According to r2SCAN+SOC, Pd$_2$Cl$_5$F$_3$ [Cm] has an energy of mixing from PdF4 and PdCl4 in the I41md structure of -2.872 meV/atom.